[r²SCAN+U] Mn4CrO8 (C2/m): shear modulus = 59 GPa, Young's modulus = 149 GPa
[DFT-r2SCAN] CaTi4Sn3O12 (R-3): shear modulus = 19 GPa, Young's modulus = 48 GPa
[DFT-r2SCAN] NaMg6AlGe3O13(OH)F (P-1, #2): shear modulus = 43 GPa, Young's modulus = 107 GPa
[DFT-r2SCAN] Ti3N2Cl2 (R-3m, #166): shear modulus = 32 GPa, Young's modulus = 80 GPa
[DFT-r2SCAN] Y4Rh3Pt9 (R-3m, #166): shear modulus = 68 GPa, Young's modulus = 182 GPa
[DFT-r2SCAN] Sr4GeSe2 (I-42d, #122): shear modulus = 20 GPa, Young's modulus = 46 GPa
[DFT-r2SCAN] PmB6 (Pm-3m, #221): shear modulus = 115 GPa, Young's modulus = 285 GPa
[r²SCAN+rVV10] TiWCS2 (P3m1, #156): shear modulus = 59 GPa, Young's modulus = 142 GPa
[DFT-r2SCAN] GdPaZr6O16 (P1): shear modulus = 82 GPa, Young's modulus = 210 GPa
[r²SCAN+rVV10] LaThC2 (R-3m, #166): shear modulus = 33 GPa, Young's modulus = 90 GPa
[r²SCAN+rVV10] Y4Si9 (P1, #1): shear modulus = 55 GPa, Young's modulus = 135 GPa
[DFT-r2SCAN] V3Ni9Cu2 (Cmmm): shear modulus = 100 GPa, Young's modulus = 260 GPa
[DFT-r2SCAN] MnNi2 (I41/amd, #141): shear modulus = 85 GPa, Young's modulus = 220 GPa
[r²SCAN+rVV10] Sn4Se3S5 (R3m, #160): shear modulus = 29 GPa, Young's modulus = 71 GPa
[DFT-PBEsol] Rh2InBi2 (P-3m1, #164): shear modulus = 34 GPa, Young's modulus = 89 GPa
[r²SCAN+rVV10] Ga3BO6 (Pnma, #62): shear modulus = 100 GPa, Young's modulus = 260 GPa
[r²SCAN+U] PbMnTeO6 (P312): shear modulus = 51 GPa, Young's modulus = 133 GPa
[r²SCAN+rVV10] In10Ga4Se21 (P31c, #159): shear modulus = 9 GPa, Young's modulus = 26 GPa
[DFT-r2SCAN] pyrochlore Pb2Ru2O7: shear modulus = 82 GPa, Young's modulus = 207 GPa
[DFT-r2SCAN] LaW2O7 (I4/mmm, #139): shear modulus = 66 GPa, Young's modulus = 150 GPa
[r²SCAN+rVV10] KF·4H2O (P21/c, #14): shear modulus = 6 GPa, Young's modulus = 17 GPa
[DFT-r2SCAN] TiVC2 (P4/nmm, #129): shear modulus = 206 GPa, Young's modulus = 498 GPa
[r²SCAN+U] inverse spinel MnGa2O4 (P4122, #91): shear modulus = 83 GPa, Young's modulus = 218 GPa
[DFT-PBEsol] LaCo2P4 (I4/mmm, #139): shear modulus = 65 GPa, Young's modulus = 170 GPa